At the AM05 level, double perovskite La2FeCoO6 (11-20) (No. 148) (film 8.2 angstroms in thickness) shows a vacuum work function of 4.67 eV.
According to DFT-PBEsol, substitutional P on the Te site (site 5 of 6) in a sheet of Bi2SbGaTe6 (substituted fraction x = 1/12) (remark: doubtful) has a vacuum work function of 5.05 eV.
At the DFT-r2SCAN level, the (11-20) surface of BaMg2Au (R3m) (4.8 Å film) shows a vacuum work function of 2.55 eV.
At the PBEsol+SOC level, Eu2O2S (11-20) (No. 164) (film 3.8 angstroms in thickness) shows a vacuum work function of 4.39 eV.
According to DFT-PBEsol, Sc6GeSe2S3 (010) (No. 12) (film 5.6 angstroms in thickness) has a vacuum work function of 3.08 eV.
According to DFT-PBEsol, CoNi3 (110) (No. 123) (film 6.9 angstroms in thickness) has a vacuum work function of 4.95 eV.
According to DFT-HSE06, Nb4C2SiGe (11-20) (No. 187) (film 4.8 angstroms in thickness) has a vacuum work function of 4.08 eV.
At the DFT-r2SCAN level, Hf2CuGe (010) (No. 11) (film 7.5 angstroms in thickness) shows a vacuum work function of 3.65 eV.
At the DFT-r2SCAN level, Ir3CuZn4 (100) (No. 139) (film 8.4 angstroms in thickness) shows a vacuum work function of 4.80 eV.
At the HISS level, the (101) surface of Ta4VGe3 (I4/mcm) (11.1 Å film) shows a vacuum work function of 4.27 eV.
According to r2SCAN+SOC, Pt4Pd4Bi (100) (No. 139) (film 16.9 angstroms in thickness) has a vacuum work function of 4.78 eV.
At the DFT-PBEsol level, the (110) surface of Mn2GaGe (I4mm) (7.7 Å film) (remark: doubtful) shows a vacuum work function of 4.64 eV.
According to DFT-PBEsol, a (10-10)-oriented film of MgPd3Cu2 (approx. thickness: 7 Å, orientation: {211} (parent cubic basis), substitution: Au for outermost Cu) has a vacuum work function of 5.03 eV.
At the DFT (LDA) level, GaAlGe (110) (No. 216) (film 6.6 angstroms in thickness) shows a vacuum work function of 4.48 eV.
At the DFT-HSE06 level, a (111)-oriented film of Cu3Sn (~9 Å thick, outermost Sn replaced by Pt) shows a vacuum work function of 4.90 eV.
According to DFT-HSE06, Zn3Al (110) (No. 123) (film 5.9 angstroms in thickness) has a vacuum work function of 4.39 eV.